Simulation summary

| Compound | Symmetry | System | Theory | Remark | Result |
|---|---|---|---|---|---|
| FeTi<sub>2</sub>S<sub>2</sub>Se<sub>2</sub>(0 1 0) | C2/m, monoclinic | 8.4 Å thick film | r2SCAN | doubtful | DOS(E<sub>F</sub>) 0.496 states/eV per atom |
| AgInBi(1 0 0) | Imm2, orthorhombic | 4.8 Å thick film | PBEsol | - | calculated band gap E<sub>g</sub> 0.0 eV |
| ordered Ge<sub>0.5</sub>SiSn<sub>0.5</sub>C | P3m1, trigonal | - | PBE | - | a 3.526 Å; c-axis lattice parameter 8.829 Å; density 4.743 g/cm^3; average nearest-neighbor distance 2.007 Å; minimum nearest-neighbour distance 1.873 Å |
| ordered NaLiTe<sub>0.5</sub>Se<sub>0.5</sub> | R3m, rhombohedral | neutral Se monovacancy, 24-atom supercell, referenced to the pure elements | r2SCAN | doubtful: the cell isn't fully relaxed | defect formation enthalpy ΔH<sub>f</sub> 4.5 eV |
| CsCl-type LaHg | Pm-3m | (110) surface, 11.1 Å film | PBEsol | - | work function 2.0 eV |
| HfWN<sub>2</sub>(11-20) | P-6m2, hexagonal | 3.7 Å thick film | PBE | - | near-Fermi-level density of states (DOS, window half-width ≈ 0.2 eV) 0.558 states/eV per atom |
| bismuth(III) telluride | R-3m, rhombohedral | 2D form, 1-layer | LDA | - | m<sub>e</sub>* 0.09 m₀ |
| HfZrCN | P3m1, trigonal | S dopant on a N site, on 1 of 9 sublattice sites | PBE | doubtful: it includes the strain energy of another functional's geometry | substitutional energy 1.4 eV |
| Ni<sub>2</sub>CuAl(1 1 0) | Pmm2, orthorhombic | 8.3 Å thick film | PBEsol | - | near-Fermi-level density of states (DOS, window half-width ≈ 0.2 eV) 0.641 states/eV per atom |
| corundum-type lutetium(III) sulfide | - | - | r2SCAN | - | atomic volume 24 Å^3/atom |
| BiSbSe<sub>2</sub>Te | R3m, rhombohedral | 2D form, 3L | optB88-vdW | - | ionization potential 5.5 eV |
| HfWO5 | Pm | - | LDA | doubtful: the average over energy may be far from the value at the Fermi level itself, and can even change the other way | near-Fermi-level density of states (DOS, window half-width ≈ 0.4 eV) 0.022 states/eV per atom |
| tetragonal scheelite BiVO4 | I41/a | (001) surface, 11.8 Å film | HSE06 | - | ionization potential 8.2 eV |
| ordered Si<sub>0.5</sub>Sn<sub>0.5</sub>(1 0 0) | Ama2, orthorhombic | 4.2 Å slab, dangling bonds saturated with H | WC | - | E<sub>vac</sub> − E<sub>CBM</sub> 3.0 eV |
| MgZnO2 | P3m1 | neutral Mg interstitial, 32-atom cell, from the pure elements | PBE | - | defect formation enthalpy ΔH<sub>f</sub> 1.8 eV |
| Ba<sub>2</sub>NbRuO<sub>6</sub> | Fm-3m, cubic | - | r2SCAN | doubtful | near-Fermi-level density of states (DOS, window half-width ≈ 0.4 eV) 0.271 states/eV per atom; spin polarization near the Fermi level -89.77 % |
| Si5CGe4 | R3m | (11-20) surface, 7.5 Å film | LDA | doubtful: it includes the strain energy of another functional's geometry | surface energy 1.0 J m-2 |
| α-lithium gallium oxide(11-20) | - | 5.8 Å thick film | PBEsol | - | ionization potential 6.1 eV |
| Mg<sub>2</sub>BeZn<sub>2</sub>S<sub>5</sub> | R3m, rhombohedral | Cl dopant on a S site (next to 1 Be and 3 Zn), on 1 of 20 sublattice sites | PBEsol | - | substitutional energy 1.9 eV |
| BaSn(1 0 0) | Cmcm, orthorhombic | 8.1 Å thick film | PBE | - | near-Fermi-level density of states (DOS, window half-width ≈ 0.2 eV) 1.131 states/eV per atom |
| Pd<sub>2</sub>Ga(0 0 1) | Pnma, orthorhombic | 15.6 Å thick film | r2SCAN+rVV10 | - | work function 4.6 eV |
| TiVGe<sub>2</sub>Si<sub>2</sub>(1 1 0) | F222, orthorhombic | 8.4 Å thick film | PBE | - | near-Fermi-level density of states (DOS, window half-width ≈ 0.2 eV) 0.787 states/eV per atom |
| Sc<sub>2</sub>S<sub>2</sub>Se(1 0 0) | I-4m2, tetragonal | 3.8 Å thick film | PBE | - | ionization potential 6.0 eV |
| ordered GaSe<sub>0.5</sub>S<sub>0.5</sub> | - | 2D form | PBE | - | a 3.749 Å; unit-cell parameter b 9.910 Å; out-of-plane distance between the outermost atoms 3.402 Å |